Calculated properties

1. SrCaO2 in R-3m, +2% biaxial strain in the (0001) plane: r2SCANh calculated band-gap energy 4.7 eV
2. C₃H₉ClSn in P2₁/m, no. 11: CAM-B3LYP calculated band-gap energy 9.0 eV
3. titanium vanadium carbide (Ti₂V₂C₃) in C2/m, no. 12, -0.75% biaxial strain in the (001) plane: PBEsol average volume per atom 10 Å³/atom
4. Nb2Co in I4/mcm: RPA@r2SCAN heat of formation -0.1 eV per atom